Computed values

GdTiSbO6 in P312 was studied in r²SCAN, where its other spins edge below the valence band top equals 0.06 eV and its other spins edge above the conduction band bottom equals 0.00 eV. K3Li2RhF9 in P-3m1 was studied in r²SCAN, where its other spins edge below the valence band top equals 0.33 eV and its other spins edge above the conduction band bottom equals 2.29 eV. C26H32Cl2MnN4O2 in P-1 was studied in r2SCAN+rVV10, where its other spins edge below the valence band top equals 0.93 eV and its other spins edge above the conduction band bottom equals 0.03 eV. Li2Mo2O10Pu in P-1 was studied in r2SCAN+U, where its other spins edge below the valence band top equals 0.22 eV and its other spins edge above the conduction band bottom equals 0.34 eV. Within r2SCAN+U, NaSr3MoO6 in C2/c is found to have an other spins edge below the valence band top of 1.72 eV and an other spins edge above the conduction band bottom of 0.51 eV. Within r²SCAN, C3MnN3Rb in P21/c is found to have an other spins edge below the valence band top of 0.73 eV and an other spins edge above the conduction band bottom of 2.25 eV. MnO24P6V5 in P1 was studied in r2SCAN+U, where its other spins edge below the valence band top equals 0.20 eV and its other spins edge above the conduction band bottom equals 1.31 eV. Within r²SCAN, Yb6IrO12 in R-3 is found to have an other spins edge below the valence band top of 0.37 eV and an other spins edge above the conduction band bottom of 3.15 eV.